HfY₂LaN₄ (P2/m)
functional: r²SCAN
La-5d N(EF) per eV per La atom: 0.21
La-4f N(EF) per eV per La atom: 0.043
Y-4d N(EF) per eV per Y atom: 0.25
Hf-5d N(EF) per eV per Hf atom: 0.25
N-2p N(EF) per eV per N atom: 0.056

Sn₃CoY (I4mm)
functional: r²SCAN
Y-4d N(EF) per eV per Y atom: 0.31
Co-3d N(EF) per eV per Co atom: 0.54
Sn-5s N(EF) per eV per Sn atom: 0.049
Sn-5p N(EF) per eV per Sn atom: 0.19

HfIrGe (Pnma)
functional: r²SCAN
Hf-5d N(EF) per eV per Hf atom: 0.81
Ir-5d N(EF) per eV per Ir atom: 0.61
Ge-4s N(EF) per eV per Ge atom: 0.014
Ge-4p N(EF) per eV per Ge atom: 0.22

Mg3Pd5Ag (P63/mcm)
functional: r²SCAN
Pd-4d N(EF) per eV per Pd atom: 0.21
Ag-4d N(EF) per eV per Ag atom: 0.038

Rh₉Mo₂V (P4/mmm)
functional: r²SCAN
V-3d N(EF) per eV per V atom: 0.86
Mo-4d N(EF) per eV per Mo atom: 0.87
Rh-4d N(EF) per eV per Rh atom: 0.58

SnNi₂Ca₆ (Immm)
functional: r²SCAN
Ca-3d N(EF) per eV per Ca atom: 0.33
Ni-3d N(EF) per eV per Ni atom: 0.33
Sn-5s N(EF) per eV per Sn atom: 0.015
Sn-5p N(EF) per eV per Sn atom: 0.30

IrNi₇Co₄ (P1̄)
functional: r²SCAN
Co-3d N(EF) per eV per Co atom: 0.78
Ni-3d N(EF) per eV per Ni atom: 0.77
Ir-5d N(EF) per eV per Ir atom: 0.79

Cu₃Ti₂ (P4/nmm)
functional: r²SCAN
Ti-3d N(EF) per eV per Ti atom: 0.53
Cu-3d N(EF) per eV per Cu atom: 0.040

Al₅Cu₅La₂ (Pmmm)
functional: r²SCAN
La-5d N(EF) per eV per La atom: 0.57
La-4f N(EF) per eV per La atom: 0.071
Cu-3d N(EF) per eV per Cu atom: 0.073
Al-3p N(EF) per eV per Al atom: 0.30

VU₃Sb₅ (P6₃/mcm)
functional: r²SCAN
U-6d N(EF) per eV per U atom: 0.19
U-5f N(EF) per eV per U atom: 0.98
V-3d N(EF) per eV per V atom: 0.51
Sb-5s N(EF) per eV per Sb atom: 0.014
Sb-5p N(EF) per eV per Sb atom: 0.22

PdBaSi₂ (Cmcm)
functional: r²SCAN
Ba-5d N(EF) per eV per Ba atom: 0.53
Pd-4d N(EF) per eV per Pd atom: 0.33
Si-3p N(EF) per eV per Si atom: 0.54

Zr8Ga2C3N3 (P-3m1)
functional: r²SCAN
Zr-4d N(EF) per eV per Zr atom: 0.32
Ga-4s N(EF) per eV per Ga atom: 0.016
Ga-4p N(EF) per eV per Ga atom: 0.15
C-2p N(EF) per eV per C atom: 0.031
N-2p N(EF) per eV per N atom: 0.052

IrRhZrMg (F4̄3m)
functional: r²SCAN
Zr-4d N(EF) per eV per Zr atom: 0.17
Rh-4d N(EF) per eV per Rh atom: 0.22
Ir-5d N(EF) per eV per Ir atom: 0.10

AgCo₂Zr₂ (P4/mbm)
functional: r²SCAN
Zr-4d N(EF) per eV per Zr atom: 0.90
Co-3d N(EF) per eV per Co atom: 0.41
Ag-4d N(EF) per eV per Ag atom: 0.056

BaIn2SnBi2 (Pmc21)
functional: r2SCAN+rVV10
Ba-5d N(EF) per eV per Ba atom: 0.36
In-5s N(EF) per eV per In atom: 0.068
In-5p N(EF) per eV per In atom: 0.34
Sn-5s N(EF) per eV per Sn atom: 0.067
Sn-5p N(EF) per eV per Sn atom: 0.43
Bi-6s N(EF) per eV per Bi atom: 0.043

Ti3Rh5 (Cmmm)
functional: r²SCAN
Ti-3d N(EF) per eV per Ti atom: 0.36
Rh-4d N(EF) per eV per Rh atom: 0.48

V2Pd6Pt (C2/m)
functional: r²SCAN
V-3d N(EF) per eV per V atom: 1.63
Pd-4d N(EF) per eV per Pd atom: 0.53
Pt-5d N(EF) per eV per Pt atom: 0.57

Ca3ScRh8 (R3m)
functional: r²SCAN
Ca-3d N(EF) per eV per Ca atom: 0.11
Sc-3d N(EF) per eV per Sc atom: 0.25
Rh-4d N(EF) per eV per Rh atom: 1.22

AuCuPd₂Sc₄ (R3̄m)
functional: r²SCAN
Sc-3d N(EF) per eV per Sc atom: 0.77
Pd-4d N(EF) per eV per Pd atom: 0.21
Cu-3d N(EF) per eV per Cu atom: 0.10
Au-5d N(EF) per eV per Au atom: 0.12

Ga₄CuTi₅ (P4/mmm)
functional: r²SCAN
Ti-3d N(EF) per eV per Ti atom: 0.80
Cu-3d N(EF) per eV per Cu atom: 0.11
Ga-4s N(EF) per eV per Ga atom: 0.009
Ga-4p N(EF) per eV per Ga atom: 0.11

UScSe₃ (Cmcm)
functional: r²SCAN
Sc-3d N(EF) per eV per Sc atom: 0.092
U-6d N(EF) per eV per U atom: 0.043
U-5f N(EF) per eV per U atom: 0.33
Se-4p N(EF) per eV per Se atom: 0.013

WTa₆ (R3̄)
functional: r²SCAN
Ta-5d N(EF) per eV per Ta atom: 0.92
W-5d N(EF) per eV per W atom: 0.57

AlAg₂Sc (Fm3̄m)
functional: r²SCAN
Sc-3d N(EF) per eV per Sc atom: 0.82
Ag-4d N(EF) per eV per Ag atom: 0.058
Al-3p N(EF) per eV per Al atom: 0.33

Pt₅Ni₆W (Immm)
functional: r²SCAN
W-5d N(EF) per eV per W atom: 0.64
Ni-3d N(EF) per eV per Ni atom: 0.95
Pt-5d N(EF) per eV per Pt atom: 0.63

Zn₃Au₉Ba (C2/m)
functional: r²SCAN
Ba-5d N(EF) per eV per Ba atom: 0.43
Au-5d N(EF) per eV per Au atom: 0.070
Zn-3d N(EF) per eV per Zn atom: 0.007

ZnZrSb₂ (P4/mmm)
functional: r²SCAN
Zr-4d N(EF) per eV per Zr atom: 0.55
Zn-3d N(EF) per eV per Zn atom: 0.006
Sb-5s N(EF) per eV per Sb atom: 0.037
Sb-5p N(EF) per eV per Sb atom: 0.25

AgCu₄Ca (F4̄3m)
functional: r²SCAN
Ca-3d N(EF) per eV per Ca atom: 0.43
Cu-3d N(EF) per eV per Cu atom: 0.13
Ag-4d N(EF) per eV per Ag atom: 0.026

Pb₃Au₂Ca₃ (P6̄2m)
functional: r²SCAN
Ca-3d N(EF) per eV per Ca atom: 0.38
Au-5d N(EF) per eV per Au atom: 0.035
Pb-6s N(EF) per eV per Pb atom: 0.044
Pb-6p N(EF) per eV per Pb atom: 0.47

NiRhCuAl (F-43m)
functional: r²SCAN
Ni-3d N(EF) per eV per Ni atom: 0.49
Rh-4d N(EF) per eV per Rh atom: 0.45
Cu-3d N(EF) per eV per Cu atom: 0.15
Al-3p N(EF) per eV per Al atom: 0.12

ScLa₂Ge₂ (P4/mbm)
functional: r²SCAN
La-5d N(EF) per eV per La atom: 0.59
La-4f N(EF) per eV per La atom: 0.056
Sc-3d N(EF) per eV per Sc atom: 0.89
Ge-4s N(EF) per eV per Ge atom: 0.009
Ge-4p N(EF) per eV per Ge atom: 0.17

Al₈FeSc₂ (P4/mmm)
functional: r²SCAN
Sc-3d N(EF) per eV per Sc atom: 0.46
Fe-3d N(EF) per eV per Fe atom: 0.72
Al-3p N(EF) per eV per Al atom: 0.16

La2Sb5 (P21/m)
functional: r2SCAN+rVV10
La-5d N(EF) per eV per La atom: 0.021
La-4f N(EF) per eV per La atom: 0.006
Sb-5s N(EF) per eV per Sb atom: 0.004
Sb-5p N(EF) per eV per Sb atom: 0.026